crystal  symmetry  system  functional  calculated bandgap [eV]  experimental value
ordered Hf₀.₅Zr₀.₂₅Ti₀.₂₅S₂  Pm, no. 6  -  vdW-DF3-opt2  0.6  -
NbLaBa₂O₆  I4/m, no. 87  -1.6% [100] uniaxial strain  hybrid DFT (HSE06)  4.6  -
ordered Ga₂Al₀.₅In₀.₅NAs₂  P1, no. 1  -  hybrid DFT (HSE06)  0.0  -
ZrCdK₂O₄  I-4, no. 82  keeping the K₂CdTiO₄ lattice  DFT (r2SCAN)  3.3  -
KAuSe  Cmcm  -  hybrid DFT (HSE06)  2.8  -
chalcopyrite ZnSnAs2  I-42d  +1% biaxial strain in the (001) plane, other dimensions held  evGW@r2SCAN  0.5  unstrained ZnSnAs2 (chalcopyrite, I-42d): band gap 0.73 eV (300 K)
ordered Mg₂In₀.₅Ga₀.₅BiN₄  Pm, no. 6  -  r2SCAN+D3(BJ)-ATM  0.7  -
Sc2Cu3Ga  R-3m  -  PBEsol+SOC  0.0  -
LuAlSn  P-6m2  -  hybrid DFT (HSE06)  0.0  -
Rh₃P₃I₅Cl  P31m, no. 157  -  HISS+SOC  0.4  -
HfCo2Ga  Fm-3m  -3% uniaxial strain along [111]  hybrid DFT (HSE06)  0.0  -
YAuS2  P2/m  -  GW (G₀W₀@HSE06)  2.1  -
ordered RbNa₀.₅Li₀.₅Se  P-4m2, no. 115  -  PBEsol+D3  2.1  -
HfScO₂  P6₃/mmc, no. 194  -  hybrid DFT (HSE06)  0.0  -
CoNi  Pm-3m, no. 221  -  HISS  0.0  -
Ca₃N₂ (calcium nitride)  P-3m1, no. 164  +2.4% (10-10) biaxial strain, out-of-plane dimension fixed  TPSSh  2.1  unstrained Ca3N2 (α, anti-bixbyite, Ia-3): band gap 1.55 eV
MgTe (magnesium telluride)  P4₂/mnm, no. 136  under an applied pressure of 2 GPa  B1WC  3.5  MgTe (zincblende, F-43m) at ambient pressure: band gap 3.4 eV (direct, low temperature)
NbHfWO₆  P312, no. 149  keeping the WHfTiO₆ lattice  PBEsol+DMFT  0.0  -
In₄Ni  Pm-3m, no. 221  -  hybrid DFT (HSE06)  0.0  -
CdK₄As₂  R-3m, no. 166  -  hybrid DFT (HSE06)  1.2  -
Ge₄RuP₄  P1, no. 1  -1.5% (001) biaxial strain  DFT (r2SCAN)  1.3  -
VCsOBrCl₃  P1, no. 1  -  DFT (r2SCAN)  1.2  -
ordered In₀.₂₅Al₀.₇₅P₀.₅As₀.₅  Amm2, no. 38  -  r2SCAN0  2.5  -
Y2Ga2Se  R-3m  -  HSE12  0.0  -
In2Al4P3Sb3  P3m1  -2% biaxial strain in the (11-20) plane  B1WC  0.3  -
HfPt3S8  P-3m1  -3% biaxial strain in the (0001) plane  HSE06+D3(BJ)  0.6  -
SrPdSb  P-6m2  -  rev-vdW-DF2  0.0  -
ThLi₂Rb₂O₄  C2/m, no. 12  +1.5% (010) biaxial strain  hybrid DFT (HSE06)  4.9  -
Si₄GeC₃  P-43m, no. 215  +1.6% (001) biaxial strain, out-of-plane dimension fixed  DFT (PBEsol)  0.0  -
Cd₂MgSeTe₂  Cm, no. 8  under an applied pressure of 8 GPa  hybrid DFT (HSE06)  2.4  -
GaSc₄C₂Sb  P-6m2, no. 187  keeping the Sc₄SnC₂Sb lattice  DFT (r2SCAN)  0.0  -
ordered CsK₀.₅Rb₀.₅S  P-4m2, no. 115  -  HISS  3.2  -